FeLa2LiO6 (space group R-3, #148) by PBEsol+U (remark: not the ground state) => maximum site-projected spin moment 2.843 μB
Mo8WNb2 (space group C2/m, #12), (1 1 0) surface plane, 9.3 Å thin film by HSE06 hybrid DFT => work function φ 3.63 eV
Al5GaN3P3 (space group P3m1, #156), point defect Hg(Ga), on 1 of 4 sublattice sites by r2SCAN+rVV10 => theoretical highest occupied to lowest unoccupied eigenvalue gap 0.000 eV
Sn2MoO6 (space group P4_2/mnm, #136) by r2SCAN meta-GGA => a-axis lattice constant 4.723 Å, unit-cell edge length c 9.621 Å
L12 Cu3Pd (space group Pm-3m, #221), point defect Nb(Cu), on 1 of 24 sublattice sites by HSE06 hybrid DFT (remark: doubtful: it includes the strain energy of another functional's geometry) => substitution energy 0.10 eV
N-phase NbNaO3 by DFT-LDA => theoretical largest spacing between adjacent energy levels near the Fermi level 2.655 eV, theoretical highest occupied to lowest unoccupied eigenvalue gap 2.655 eV; vs experiment: NbNaO3 (Pbcm): band gap = 3.4 eV (approximate typical value)
NbTa4 (space group I4/m, #87), (0 0 1) surface plane, 9.8 Å thin film by HISS => density of electronic states g(E) within roughly 0.2 eV on either side of the Fermi level 0.651 states/eV per atom
Pt4Sc5Mg (space group P4/mmm, #123), point defect V(Mg)[0], 40-atom simulation cell, with respect to the elemental phases by r2SCAN meta-GGA (remark: doubtful) => formation enthalpy 1.24 eV
MoNbZr (space group Imma, #74), point defect W(Mo), 12.5% W-doped by r2SCAN meta-GGA => a-axis lattice constant 5.370 Å, cell parameter along the b axis 5.571 Å, unit-cell edge length c 7.696 Å, average bond length at the dopant site (6 nearest neighbors) 2.724 Å, relative change in volume per atom 0.071 %
Sn4HfS6Se4 (space group P3m1, #156), point defect V(S)[0] (site 3 of 6), supercell of 45 atoms by optB88-vdW => theoretical largest spacing between adjacent energy levels near the Fermi level 0.486 eV, theoretical highest occupied to lowest unoccupied eigenvalue gap 0.486 eV
Mn2MgP2O8F2 (space group P1, #1), point defect V(F)[0] (next to 2 Mn), supercell of 30 atoms by DFT (PBEsol) (remark: doubtful: the cell isn't fully relaxed) => net magnetic moment of the simulation cell (spin only) 17 μB, maximum site-projected spin moment 3.942 μB
Sn4Ir4In2Ca (space group I-42m, #121), (0 0 1) surface plane, 14.5 Å thin film by r2SCAN meta-GGA => surface energy 1.56 J/m^2
In3NiPt2La3 (space group P31m, #157) by DFT (PBEsol) => density of electronic states g(E) within roughly 0.4 eV on either side of the Fermi level 0.666 states/eV per atom
Sc2RuZn2 (space group I4/mmm), (101) surface, 6.3 Å film by HSE12s => work function φ 3.28 eV
AuLaO (space group R-3m, #166), (11-20) surface plane, 6.1 Å thin film by r2SCAN meta-GGA => electron affinity χ 2.40 eV
AlCsTe2 (space group I4/mcm, #140), point defect Si(Al), on 1 of 8 sublattice sites by r2SCAN meta-GGA => a-axis lattice constant 9.219 Å, unit-cell edge length c 7.170 Å, average bond length at the dopant site (4 nearest neighbors) 2.705 Å, relative change in volume per atom 0.104 %
Pd8Fe2Sb (space group C2/m, #12), (1 0 0) surface plane, 20.0 Å thin film by PET-OMat-S (machine-learned potential) => surface energy 1.66 J/m^2
Ni3SrSi2 (space group P6_3/mmc, #194) by r2SCAN meta-GGA => a-axis lattice constant 3.929 Å, unit-cell edge length c 14.15 Å
AlMn2Mo, film with its surfaces parallel to the (110) planes, around 8 Å in thickness by r2SCAN meta-GGA (remark: doubtful) => density of electronic states g(E) within roughly 0.2 eV on either side of the Fermi level 0.883 states/eV per atom, electron spin polarization in an energy window around E_F 16.22 %, maximum site-projected spin moment 2.861 μB
YWO4 (space group C2/c), Ba substituting for Y, 1 in 4 by r2SCAN meta-GGA => a-axis lattice constant 7.291 Å, cell parameter along the b axis 11.13 Å, unit-cell edge length c 5.149 Å, average bond length at the dopant site (8 nearest neighbors) 2.668 Å, relative change in volume per atom 5.937 %
D019 Ir3W (space group P6_3/mmc, #194), point defect Ru(Ir), on 1 of 18 sublattice sites by r2SCAN+rVV10 => density of electronic states g(E) within roughly 0.4 eV on either side of the Fermi level 0.498 states/eV per atom
Rh3Cr (space group P6_3/mmc, #194) by mBEEF (remark: doubtful) => net magnetization 0.43 μB/atom
InRhRuHf (space group F-43m, #216), point defect Al(In), on 1 of 8 sublattice sites by r2SCAN+SOC => density of electronic states g(E) within roughly 0.4 eV on either side of the Fermi level 0.169 states/eV per atom
Al3NP2 (space group P3m1, #156), point defect V(P)[0] (site 1 of 4), 48-atom simulation cell, with respect to the elemental phases by TM (remark: doubtful: it includes the strain energy of another functional's geometry) => formation enthalpy 2.79 eV